DFT results

When a single Ni adatom on Cu(111) under 3% of biaxial tension is calculated with DFT-PBEsol (remark: the same calculation in r2SCAN+rVV10 missed its lab check on metal adatoms), the adatom adsorption energy, E$_{ads}$ = E(slab+atom) − E(slab) − E(atom) is -3.582 eV.